Simulation summary

Q: What does DFT (r2SCAN) give for the (100) MgLaPd2Al surface in P4/nmm, no. 129 (d_slab = 12.8 Å)?
A: The average distance from each atom to its closest neighbor is 2.671 angstrom, the height difference between the highest and lowest nuclei in the film is 11.05 angstrom and the shortest nearest-neighbor distance is 2.451 angstrom.

Task: estimate the LC-ωPBE result for neutral antisite Fe on the Mg sublattice (FeMg) in MgFeAlO4 in Imma, no. 74 (periodic cell with 28 atoms).
Answer: computed energy gap between occupied and unoccupied states 6.712 eV, total spin moment m_s of the cell 4 μ_B and largest local spin magnetic moment μ_spin 4.199 μ_B

Task: estimate the MACE-MPA-0 (machine-learned potential) result for the (100) GdTe2 surface in P4/nmm, no. 129 (d_slab = 8.8 Å).
Answer: E_surf 0.5 J/m^2

Task: estimate the rev-vdW-DF2 result for the (10-10) surface of Y3Ag2Al in P-3m1 (4.4 Å film).
Answer: workfunction 3.3 eV

Q: What does r2SCAN+rVV10 give for W incorporated on the Si sublattice (WSi) in CdI2-type SiS2 (1 of 24 replaced)?
A: The computed largest gap near E_F is 0.750 eV and the computed energy gap between occupied and unoccupied states is 0.750 eV.

Q: What does optB88-vdW give for 3R-AgGaO2?
A: The computed largest gap near E_F is 0.703 eV and the computed energy gap between occupied and unoccupied states is 0.703 eV.
When it is measured, the band gap is 2.4 eV (α).

Q: What does PET-OMat-S (machine-learned potential) give for IrCu3 in P4/nmm, no. 129 (remark: without LO-TO splitting)?
A: The top zone-centre optical mode is 242 cm^-1.

Task: estimate the hybrid DFT (HSE06) result for Li4Tl2ICl5 in I-42m, no. 121.
Answer: Θ_D (elastic) 151.2 K